## amorphous Zn₀.₄₁Ge₀.₃Sn₀.₂₉O₁.₅₉
r2SCAN+rVV10 results
remark: a learned potential made the glass
mass density (ρ): 5.626 g/cm³
modulus of elasticity in tension: 105 GPa
average cation coordination number: 4.93
mean bond length: 1.970 Å
energy of formation: -1.70 eV per atom

## amorphous Fe₀.₈₃Si₀.₀₇B₀.₁
DFT-r2SCAN results
remark: a learned potential made the glass
mass density (ρ): 7.274 g/cm³
CN_avg: 12.5
mean bond length: 2.534 Å
energy of formation: 0.0245 eV per atom

## amorphous Sn₀.₅₁In₀.₂₃Si₀.₁₈Al₀.₀₈O₁.₈₄₅
DFT-r2SCAN results
remark: a learned potential made the glass
static dielectric constant ε_0: 12.8

## amorphous Sn₀.₄₄Ga₀.₃In₀.₂₆O₁.₇₂
DFT-r2SCAN results
remark: a learned potential made the glass
static dielectric constant ε_0: 14.6

## amorphous Zr₀.₈₁Ti₀.₁₉O₂
r2SCAN+rVV10 results
remark: a learned potential made the glass
mass density (ρ): 5.228 g/cm³
modulus of elasticity in tension: 131 GPa
average cation coordination number: 6.38
mean bond length: 2.098 Å
energy of formation: -3.60 eV per atom

## amorphous Ge₀.₄₅Sb₀.₀₈Te₀.₁₉Se₀.₂₈
DFT-r2SCAN results
remark: a learned potential made the glass
static dielectric constant ε_0: 27.0

## amorphous C-Si-H (20 at.% Si and 17 at.% H, balance C, density 2.413 g/cm³)
r2SCAN+rVV10 results
remark: a learned potential made the glass
modulus of elasticity in tension: 210 GPa
CN_avg: 3.55
mean bond length: 1.714 Å
energy of formation: 0.369 eV per atom
P: 3.7 GPa

## amorphous Hf₀.₈₂Al₀.₁Mg₀.₀₈O₁.₈₇
DFT-r2SCAN results
remark: a learned potential made the glass
static dielectric constant ε_0: 18.8